ωB97M-V (Psi4, basis: jun-cc-pV(Q+d)Z) run on F(H3SiO)2Si-OSiH3 + HF + H2O reaction finished: activation energy E_a = 0.126 eV
RPA (VASP, free layers: 3, k points: 12, layers: 6) run on O* on strained Pd(111) (ε = +1.5%) finished: O adsorption energy at 1/4 ML coverage = -1.30 eV, E_ads(O) from 1/4 to 1/2 ML = -0.81 eV
r²SCAN (VASP, hop ceiling: 5, runs: 32) run on O_ads on Mo(110) (O2 dose 99 L, dosing temperature 450 K) finished: E_ad of the most recently adsorbed O atoms = -3.79 eV, mean adsorption energy of oxygen = -4.10 eV
the mean of r²SCAN and BEEF-vdW run on chemisorbed oxygen on two monolayers of Ir on Ag(111) at -4.2% strain finished: O adsorption energy at 1/4 ML coverage = -1.86 eV, energy change ΔE for reversing the order of the top two layers beneath an oxygen adlayer = 0.00 eV/atom
the mean of r²SCAN and BEEF-vdW run on O/Al(1 ML)/Ir(111) finished: O adsorption energy at 1/4 ML coverage = -4.90 eV, ν(O–surface) at 1/4 ML coverage = 482 cm-1, energy change ΔE for reversing the order of the top two layers beneath an oxygen adlayer = 1.3 eV/atom
a tunnelling model on HSE06+SOC run on a-Ti0.50Si0.50/Si contact sample #8 with Si-site P in the film (site #2, neighbors 2 × Ti, 4 × Si) finished: log10 of the specific contact resistivity in Ω·cm² = -9.11
r²SCAN (VASP, on a learned potential's structure, cutoff ev: 450, mesh ang: 45) run on Σ = 5 (100) twist boundary in Cu finished: GB energy = 0.827 J m-2
r²SCAN (VASP, relaxed, arrangements: 3, test path: True) run on antimony diffusing along Si³⁺–O–Si⁴⁺ bridge 19 (bond angle 143°) in SiO2/Si(110) interface model A strained by -1.2% finished: E_mig = 0.21 eV
kinetic Monte Carlo on the mean of r²SCAN and BEEF-vdW run on O_ads on Ru(0001) (O2 dose 3 L, dosing temperature 350 K) finished: O_ads coverage = 0.28 ML
the mean of r²SCAN and BEEF-vdW run on chemisorbed oxygen on two monolayers of Zn on Cu(111) at +2.7% strain (remark: the structure didn't stay intact) finished: O adsorption energy at 1/4 ML coverage = -1.58 eV, E_ads(O) from 1/4 to 1/2 ML = -1.31 eV, energy change ΔE for reversing the order of the top two layers beneath an oxygen adlayer = 0.00 eV/atom
LDA (SIESTA, on a learned potential's structure, basis: double-ζ polarised, grid ry: 400, mesh ang: 28, reach ang: 12, transmission mesh ang: 130) run on Ru (10-13) GB with C_i (site 1) + O_Ru (tight site) finished: resistance-area product = 0.594 fΩ m²
LDA (VASP, on a learned potential's structure, mesh ang: 32) run on a Σ11(113) grain boundary in Ir with P in hole 1 and H for its tight atom finished: average segregation energy per defect = -0.95 eV, GB energy = -1.89 J m-2
HSE06 (VASP, unrelaxed, k points: 2, spin orbit: False) run on substitutional Sn on the Si site (site 1, 4 Ti and 3 Ge neighbors) in the amorphous Ti0.62(Si,Ge)0.38 contact film on Si0.5Ge0.5 (sample 3) finished: E_seg relative to the bulk = 0.35 eV, Φ_Bn shift = -0.007 eV
r²SCAN (VASP, relaxed) run on P-doped a-Ti0.50(Si,Ge)0.50/Si0.5Ge0.5 interface (sample 15, dopant on Si site 2 of the film, next to 1 Ti, 2 Ge and 2 Si) finished: E_seg relative to the bulk = -0.59 eV, Φ_Bn shift = -0.159 eV, V_doped − V_undoped = -1.94 Å3
BEEF-vdW (Quantum ESPRESSO, free layers: 2, k points: 12, layers: 4) run on O/Ag(111) finished: O adsorption energy at 1/4 ML coverage = -0.26 eV, work-function change Δφ at 1/4 monolayer = 1.26 eV
hybrid DFT (HSE06) run on Si hopping along Si⁰-Si²⁺-O at a Si(110)/SiO2 interface, model H (entry 9: Si-Si 2.36 Å, Si-O-Si 122°) finished: formation energy E_f relative to the atom in bulk crystalline Si = 2.82 eV, hop reaction energy (E_FS − E_IS) = -0.260 eV, E_mig = 0.39 eV